Simulation summary

We ran r2SCAN+rVV10 on the reaction O-H* + Ru(C6H6)(chd) → O-Ru(C6H6)(chd·H)* (Ru(C6H6)(chd) = (benzene)(1,3-cyclohexadiene)ruthenium) on methylated amorphous SiO<sub>2</sub> as a model for SiOCH, with 2.8 Si–CH<sub>3</sub> nm⁻² and 1.4 OH nm⁻² (1.45 nm² cell) (remark: one patch of a glass that a learned potential made; the slab may have a lower form) and found that its Bader charge of the reacting O atom at the transition state is -1.58 e, its Bader charge of the reacting H atom at the transition state is 0.12 e, its Bader charge of the reacting Ru atom at the transition state is 0.84 e and its Bader charge of the reacting C atom at the transition state is -0.05 e. We ran HSE06 on r2SCAN+rVV10 geometries on P21/c HfO<sub>2</sub> with 6.25% of the cations replaced by Ca, charge-balanced by O vacancies at 3.12% site concentration (clamped to the polar phase's (001) plane at 0% biaxial strain, in its own lowest orientation, one quasi-random Hf30Ca2O62 cell) (remark: not checked against measurements) and found that its computed band gap (counting any defect levels) is 5.12 eV. When gaseous HfF4(NHMe2)⁻ (doublet, anion of: (dimethylamine)tetrafluorohafnium) is calculated with ωB97X-D3(BJ) (remark: the ion is at best metastable), the shortest Hf-F distance (center to ligand) is 1.960 Å, the longest Hf-F distance (center to ligand) is 2.018 Å, the Hf-N distance is 2.449 Å, the smallest F-Hf-F angle is 90 degrees, the largest F-Hf-F angle is 166 degrees and the smallest F-Hf-N angle is 73 degrees. We ran harmonic transition-state theory on optB88-vdW//rev-vdW-DF2 on SiCl<sub>4</sub>* dissociation to SiCl<sub>3</sub>* and Cl* on the Ni/Si-terminated NiSi(111) surface with 2.6 preadsorbed Si atoms per nm² (1.16 nm² cell) (remark: the same calculation in rev-vdW-DF2 missed its lab check on clean surfaces' barriers; may be too fast, as any rise to the separated fragments isn't counted) and found that its log10 of the forward rate constant in s⁻¹ (200 °C) is 5.5, its log10 of the forward rate constant in s⁻¹ (300 °C) is 6.7, its log10 of the forward rate constant in s⁻¹ (400 °C) is 7.5 and its log10 of the reaction probability per collision from the gas (300 °C) is -4.7. When the gas-phase dissociation GaF3(SMe2) → GaF3 + Me2S is calculated with PBE0-D3(BJ)//ωB97X-D3(BJ) (remark: not checked against measurements), the bond dissociation energy at 0 K is 1.36 eV. When F on O's site in amorphous InGaZnO4 (cooled at 3 K/ps) (at an O site originally bonded to Zn at 1.98 Å, In at 2.15 Å, In at 2.17 Å, In at 2.19 Å, Fermi level at the conduction band minimum, against ½F2 and ½O2) is calculated with HSE06 (relaxed in HSE06) (remark: a learned potential made the glass; not checked against measurements; one site in one model), the formation energy (charge +1) is -1.07 eV and the formation energy (charge -1) is 1.32 eV. When the reaction O-[C4H12NSi]* + Hf(NMe2)4 → O-Hf(NMe2)3* + [C4H12NSi]NMe2 (Hf(NMe2)4 = tetrakis(dimethylamido)hafnium) at a full inhibitor layer of bis(dimethylamino)dimethylsilane (bound by SiMe2(NMe2)2 + H* → SiC4H12N* + C2H7N; 1.8 per nm²) on amorphous Al<sub>2</sub>O<sub>3</sub> film surface with an areal OH density of 7.2/nm² (1.11 nm² cell) is calculated with ωB97M-V//r2SCAN+rVV10 (remark: not checked against measurements; from a constrained structure, not a true saddle; one patch of a glass that a learned potential made; the slab has a lower form), the transition-state energy (relative to the separated reactants) is 0.95 eV and the activation barrier (from the adsorbed state) is 1.66 eV. We ran ωB97M-V//ωB97X-D3(BJ) on the gas-phase dissociation PH2(OiPr) → PH(OiPr) + H (remark: not checked against measurements) and found that its bond dissociation energy at 0 K is 3.27 eV. When the reactant-side complex (HfCl<sub>4</sub> + Si(OH)(OSiH<sub>3</sub>)<sub>3</sub> → Hf(OH)Cl<sub>3</sub> + SiCl(OSiH<sub>3</sub>)<sub>3</sub>, gas phase) (singlet; second reactant: a molecular model of a lone silanol; surface modeled: silica) is calculated with ωB97X-D3(BJ), the Si-Cl distance (bond that the reaction forms) is 3.48 Å and the Si-Cl Mayer bond order (bond that the reaction forms) is 0.04. We ran r2SCAN+rVV10 on W_ads on the Se surface of free-standing monolayer 2H-WSSe (Janus) (remark: the same atoms are lower as another defect; not checked against measurements) and found that its formation energy when neutral (from bcc W) is 7.26 eV. We ran r2SCAN+rVV10 on the band of the C-H stretch of CH3 bonded to C (the highest in wavenumber of 3 such; one mode per cell) at the reacting site after the step Hf(NEtMe)4 → Hf(NEtMe)3* + NEtMe* on pristine β-Si<sub>3</sub>N<sub>4</sub>(0001) (1.5 nm² cell) (remark: such values missed their lab check in r2SCAN+rVV10; the product may have lower forms) and found that its harmonic wavenumber is 3117 cm-1, its anharmonic wavenumber (Morse estimate) is 2989 cm-1 and its harmonic wavenumber with D in place of H is 2298 cm-1. We ran PBEsol ΔSCF on r2SCAN+rVV10 geometries on an O atom (in C6H15O3Si; bonded to C and Si, and to Hf of the surface; one of 2 alike) of the adsorbed product of the step O-H* + Si(OEt)4 → O-Si(OEt)3* + EtOH on hydroxyl-covered monoclinic HfO<sub>2</sub>(-111) with OH densities of 2.3 nm⁻² (terminal) and 2.3 nm⁻² (bridging) (coverage 0.76 per nm²) (remark: not checked against measurements; the product may have lower forms) and found that its core-level O 1s binding-energy shift (relative to O bonded to C and Si in gaseous Si(OEt)4) is -0.38 eV. When CCCC on δ-Ni<sub>2</sub>Si(100), Ni-terminated, in the b < a < c axis setting is calculated with optB88-vdW//rev-vdW-DF2 (remark: the same calculation in rev-vdW-DF2 missed its lab check), the formation energy (against CH4(g) and H2(g)) is 7.93 eV. We ran transition-state theory on r2SCAN+rVV10 on the reaction O-H* + InMe3 → O-InMe2* + CH4 (first ligand exchange) on hydroxylated MgO(111), with 13.1 bridging OH per nm² (0.91 nm² cell) (remark: this method missed its lab check on barriers) and found that its log10 of the rate constant of crossing the barrier in s⁻¹ (from the adsorbed state, 100 °C) is 3.5, its log10 of the rate constant of crossing the barrier in s⁻¹ (from the adsorbed state, 200 °C) is 5.5, its log10 of the rate constant of crossing the barrier in s⁻¹ (from the adsorbed state, 300 °C) is 6.8 and its log10 of the rate constant of crossing the barrier in s⁻¹ (from the adsorbed state, 400 °C) is 7.7. When the reaction Ru(Me-amd)2* → Ru(CH3NC(CH3)NCH2)(Me-amd)* + H* on Ru(10-11) (Me-amd: N,N'-dimethylacetamidinate) is calculated with RPBE//rev-vdW-DF2, the activation barrier from the adsorbed reactant is 0.77 eV. When Ge on Si's site next to Zn on Si's site in diamond cubic Si in Fd-3m (charge +1, spin 3/2, about C3v symmetry, nucleus: Ge with 3 Si at 2.39 Å and 1 Zn at 2.49 Å, part of the defect, 2.49 Å from the atom with the most spin) is calculated with r2SCAN on HSE06 geometries (remark: the ground state is unsure; probably depends on the cell's size; sensitive to the k-mesh; the isotropic part lacks core polarization), the isotropic ⁷³Ge hyperfine coupling a is -6.79 MHz and the axial ⁷³Ge hyperfine coupling b (A∥ = a + 2b) is -3.95 MHz. When O-covered Pt(111) surface (atomic O adlayer) (1.29 nm² cell) is calculated with rev-vdW-DF2, the mean formation energy per adsorbate (0.8 per nm², against O2(g)) is -1.35 eV, the mean formation energy per adsorbate (2.3 per nm², against O2(g)) is -1.30 eV, the mean formation energy per adsorbate (4.7 per nm², against O2(g)) is -1.17 eV, the mean formation energy per adsorbate (7.0 per nm², against O2(g)) is -1.02 eV, the mean formation energy per adsorbate (9.3 per nm², against O2(g)) is -0.85 eV and the mean formation energy per adsorbate (14.8 per nm², against O2(g)) is -0.31 eV. We ran r2SCAN+rVV10 on the reaction HCl(g) → Cl(surface) + 1/2 H2(g) on initially unpassivated molybdenum (110) surface with chlorine adsorbed to an areal density of 4.8 atoms/nm² (0.84 nm² cell) (remark: this method missed its lab check) and found that its mean reaction energy (from zero up to this coverage) is -2.31 eV. When a single Hf_Al defect 4.7 Å beneath the Al-terminated (001) surface of θ-CuAl<sub>2</sub> is calculated with rev-vdW-DF2 (remark: this method missed its lab check on pure metals), the substitution energy (Hf taken from solid Hf, Al returned to solid Al) is -0.32 eV. We ran ωB97M-V//r2SCAN+rVV10 on BCl<sub>3</sub> adsorbate on a bare β-Ga<sub>2</sub>O<sub>3</sub>(010) slab (coverage 0.73 per nm², reacted: split into BCl2 (on Ga and O) and Cl (on Ga), 1 B-Cl bond opened) (remark: not checked against measurements; the surface is metastable, as it has a lower form; other products may be lower) and found that its reactive adsorption energy from the gas (negative if exothermic) is -4.25 eV. We ran HSE06 (partly with r2SCAN force constants) + T-matrix and Boltzmann transport on a Pt substitutional on C (PtC) in 4H-SiC (4H polytype, quasi-cubic (k) C site, charge +2, no free-carrier scattering, 1e20 defects/cm³, averaged over directions) (remark: the same calculation in r2SCAN missed its lab check on dopants that give free carriers; the defect's scattering is probably a little low; from a small supercell, whose images affect the defect strongly) and found that its lattice thermal conductivity at 300 K (free paths limited by boundaries to 20 nm) is 23.9 W/(m K), its lattice thermal conductivity at 300 K (free paths limited by boundaries to 100 nm) is 48.4 W/(m K) and its lattice thermal conductivity at 300 K (free paths limited by boundaries to 1000 nm) is 73.6 W/(m K). When wurtzite AlN with Sc on 25% of the cation sites (stress-free, one quasi-random Al36Sc12N48 cell, single domain) is calculated with r2SCAN meta-GGA, the piezoelectric constant e33 is 2.17 C/m², the piezoelectric constant e31 is -0.69 C/m², the piezoelectric constant e15 is -0.25 C/m² and the piezoelectric constant e31,f of a clamped film is -1.79 C/m². When an O vacancy near the interface of Hf<sub>0.5</sub>Zr<sub>0.5</sub>O<sub>2</sub> on SiO<sub>2</sub> on Si(001) (0.1 Å into the amorphous Hf0.5Zr0.5O2 from interface 3, the second interface of SiO2 with Hf0.5Zr0.5O2, at a site bonded to 1 Si + 1 Zr, Fermi level at the VBM of Si, against O2 molecules) is calculated with r2SCAN meta-GGA (remark: one site in one model; a lower structure may be missing; not checked against measurements), the formation energy (charge +2) is 6.91 eV. We ran r2SCAN+rVV10 on rescaled rev-vdW-DF2 geometries on one sulfur atom incorporated on the nickel sublattice of NiAl at 2.1 Å below the Al/Ni-terminated (110) face (remark: the same calculation in rev-vdW-DF2 missed its lab check on pure metals) and found that its substitution energy (S taken from gaseous H2S minus H2, Ni returned to ferromagnetic solid Ni) is 2.16 eV and its segregation energy (from the like site 4.2 Å deep, negative if this site is favored) is -0.65 eV.